{"formula": "NaCuSn2F10·2H2O", "sg": "P1", "xc": "r²SCAN", "volume [Å³/atom]": 12.3}
{"formula": "Y2CoSe4", "sg": "Fd-3m", "xc": "r²SCAN+rVV10", "ρ [g/cm³]": 4.99, "cohesive energy Ec [eV/atom]": 5.07}
{"formula": "Fe4Os", "sg": "Fmmm", "case": "double counting: fixed, kelvin: 600", "xc": "r²SCAN+DMFT at 600 K with a fixed double counting, paramagnetic", "DMFT spectral gap in the paramagnetic state [eV]": 0.0}
{"formula": "Cs4CI3", "sg": "R-3m", "xc": "r²SCAN", "B0 [GPa]": 10}
{"formula": "Er(OH)Se", "sg": "Pnma", "xc": "r²SCAN+rVV10", "volume [Å³/atom]": 15.8}
{"formula": "KFe2Sb2", "sg": "Cmmm", "xc": "r²SCAN", "volume [Å³/atom]": 26.0}
{"formula": "Co3Ni3C", "sg": "P-3m1", "case": "double counting: fixed, bands: pbesol, kelvin: 600", "xc": "PBEsol+DMFT at 600 K with a fixed double counting, paramagnetic", "DMFT spectral gap in the paramagnetic state [eV]": 0.0, "DMFT mass renormalization": 2.26, "γ_DMFT per f.u. [mJ/(mol K²)]": 105.8, "largest screened local moment along one axis from paramagnetic DMFT [μ_B]": 1.01, "largest instantaneous local magnetic moment along one axis from DMFT [μ_B]": 1.68}
{"formula": "N2Se2SCl", "sg": "Pbca", "xc": "HSE06+D3", "formation enthalpy [eV/atom]": 0.34}
{"formula": "MoMnIr6", "sg": "P-6m2", "case": "double counting: fixed, bands: r2scan, kelvin: 600", "xc": "r²SCAN+DMFT at 600 K with a fixed double counting", "share of the density of states projected onto magnetic ions at the poorer gap edge in dynamical mean-field theory (0 if there is no gap or a wide band sets it) [%]": 0.00}
{"formula": "La2MnCo17Ge4Si4", "sg": "Fmmm", "xc": "r²SCAN", "ρ [g/cm³]": 7.99, "formation energy ΔEcp relative to the most competing phases [meV atom⁻¹]": 71, "cohesive energy Ec [eV/atom]": 4.78, "N(EF) [per eV per atom]": 0.49}
{"formula": "Bi6Po2Te4Se3", "sg": "C2/m", "xc": "r²SCAN+D4", "B0 [GPa]": 29}
{"formula": "SrLaNbO5", "sg": "P2_1/c", "case": "without spin polarization", "xc": "r²SCAN", "ρ [g/cm³]": 5.39, "cohesive energy Ec [eV/atom]": 6.60}